| formula | space group | case | theory | remark | E_surf [J/m2] |
|---|---|---|---|---|---|
| Ta4Nb3WSi16 | P222 | (101) facet | DFT-r2SCAN | - | 1.76 |
| BaSr3Be4F16 | P-4 | (001) facet | DFT-r2SCAN | - | 0.45 |
| Li3GdN2 | Ia-3 | (110) surface | DFT-r2SCAN | - | 1.15 |
| KHf2S4 | Pnma | (101) surface | DFT-r2SCAN | - | 0.54 |
| La2RuVO6 | P21/c | (112) facet | DFT-r2SCAN | - | 1.35 |
| NaLi3TiTeSe3 | P212121 | (100) facet | r²SCAN+rVV10 | - | 0.28 |
| Ti4Re3Pd | P4/mmm | (100) facet | DFT-r2SCAN | - | 2.77 |
| Ca2As2O7 (calcium pyroarsenate) | P41212 | (102) facet | DFT-r2SCAN | - | 0.89 |
| KZnBe3AsTe3 | P3m1 | (11-22) facet | DFT-r2SCAN | - | 0.40 |
| Cd2GeTe4 | I-4 | (100) facet | r²SCAN+rVV10 | - | 0.44 |
| Al3IrTe6 | P-31c | (2-1-11) facet | r²SCAN+rVV10 | - | 0.41 |
| FeHfTe | F-43m | (111) surface, no spin | DFT-r2SCAN | may be polar | 1.55 |